First-principles data

PBEsol gives MnCoSi (Cm) (remark: not the ground state; doubtful) a density of 7.412 g/cm³, an average nearest-neighbor distance ⟨d_NN⟩ of 2.359 Å, a unit cell dimension a of 6.766 Å, a b-axis length of 3.904 Å, a c-axis lattice parameter of 4.816 Å and a ∠(a, c) of the conventional cell of 90.28 °.
r²SCAN predicts that Pt3Ni4Cu (I4/mmm) (remark: doubtful) has a C44 of 119.0 GPa, a μ_orb of the most magnetic element of 0.045 μB, an isotropic Poisson ratio (VRH) of 0.329, a longitudinal sound velocity v_l (polycrystalline) of 4.814 km s⁻¹, a transverse sound velocity v_t of the polycrystalline aggregate of 2.431 km s⁻¹ and a Debye temperature (elastic) of 348.3 K.
PBEsol predicts that Hg2Pb2SSe3 (P3m1, trigonal) has a volume per atom of 32.3 Å^3/atom.
PBEsol gives TaAg6Al5 (Cmmm, orthorhombic) a density of electronic states g(E) within roughly 0.4 eV on either side of the Fermi level of 0.397 states/eV per atom.
r²SCAN predicts that CoAg4Cu5 (P3m1, trigonal) has a heat of formation of 0.17 eV per atom.
r²SCAN gives PtCoO2 (R-3m, rhombohedral) (-1% axial strain in the [1-100] direction) a volume per atom of 10.2 Å^3/atom.
r²SCAN predicts that La2WO6 (Pmn2_1, orthorhombic) ((001) biaxial strain, ε = -2.25%) has a strain energy E_s of 10.29 meV/atom and a mean biaxial stress (tension positive) of -4.869 GPa.
PET-OMat-S (machine-learned potential) gives HfZrTa2N4 (R3m, rhombohedral) a C44 of 170.4 GPa, an isotropic Poisson ratio (VRH) of 0.330, a longitudinal sound velocity v_l (polycrystalline) of 5.722 km s⁻¹, a transverse sound velocity v_t of the polycrystalline aggregate of 2.885 km s⁻¹ and a Debye temperature (elastic) of 429.0 K.
MEAM (force field) gives FeCo7 (Fmmm, orthorhombic) a lowest Γ-point phonon frequency excluding acoustic modes (imaginary reported as negative) of 117.1 cm⁻¹.
LDA predicts that LiIrSi2O6 (R3) (remark: doubtful) has a hole effective mass (harmonic mean over directions) of 2.801 mₑ.
MACE-MPA-0 (machine-learned potential) predicts that Hg3SSe2 (P3m1) (+1% uniaxial strain along [0001]) has a strain energy E_s of 0.501 meV/atom and a tension-positive uniaxial stress of 0.546 GPa.
PBEsol+DMFT predicts that Fe3Au5CoNi (Pm, monoclinic) has a max. long-lived d moment (PM state) of 2.670 μB and a maximum equal-time d-shell moment of 2.809 μB.
GLLB-SC predicts that Cd2Mg2SeTe3 (P3m1, trigonal) has a calculated direct gap E_g,dir of 2.332 eV.
PBEsol gives VReFe4 (F-43m, cubic) ((001) biaxial strain, ε = -2%) a density of electronic states g(E) within roughly 0.2 eV on either side of the Fermi level of 1.310 states/eV per atom, a spin polarization P close to the Fermi level of 23.39 %, a largest atomic spin magnetic moment of 0.948 μB, a magneto-crystalline anisotropy energy per atom (positive values indicate an easy axis) of 0.016 meV/atom, a K_u of 0.238 MJ/m³ and a μ_orb of the most magnetic element of 0.029 μB.
r2SCAN+D3(BJ) gives GeTiSe3 (R-3, rhombohedral) a heat of formation of -0.79 eV per atom.
SevenNet-0 (machine-learned potential) predicts that LaBiAl2O6 (P4/mmm, tetragonal) has a C44 of 121.5 GPa, an isotropic Poisson ratio (VRH) of 0.269, a longitudinal sound velocity v_l (polycrystalline) of 6.725 km s⁻¹, a transverse sound velocity v_t of the polycrystalline aggregate of 3.783 km s⁻¹ and a Debye temperature (elastic) of 564.4 K.